Calculated properties

Q: What does r2SCAN meta-GGA give for Ni at the [001] Σ13 (320) symmetric tilt grain boundary in fcc Cu (solute on the Cu site 1.3 Å away from the interface plane, boundary area of 0.69 nm² per solute atom) (remark: this method missed its lab check)?
A: The segregation energy from a substitutional site in bulk Cu (negative if bound) is 0.06 eV.